DFT results

With r2SCAN, we obtain for Ag₃Sn (No. 59) (D0a structure, axes b < c < a, in tension along [001], other stresses relaxed) an interatomic distance for the most elongated Ag–Ag neighbor pair under 12.5% tensile strain of 3.478 Å, an interatomic distance for the most elongated Ag–Ag neighbor pair under 13.8% tensile strain of 3.529 Å and an interatomic distance for the most elongated Ag–Ag neighbor pair under 15% tensile strain of 3.579 Å.